Calculated properties

When O on Te's site in Bi3SbTe6 (space group R-3m) (an ordered alloy, on the 6c site with 3 Bi neighbours at a mean 3.07 Å) is calculated with r2SCAN+rVV10, the nearest-neighbour O–Bi distance, charge state 0 is 2.31 Å and the O displacement from the ideal lattice site, charge state 0 is 1.25 Å.